First-principles data

Crystal; Case; Theory; Remark; Energy of the uncleaved crystal above the bulk monoclinic phase (space group P21/c) [meV per cation]; Vacuum level (VL) offset of the +P face with respect to the −P face [eV]
polar o-phase (Pca21) Hf0.5Zr0.5O2 (111) film with 5 layers of metal ions and vacuum on both sides; polar axis c, Hf and Zr in alternate planes, in-plane lattice relaxed, with areas as cut, bare; LDA on r2SCAN+rVV10 geometries; not checked against measurements; 43.3; -1.92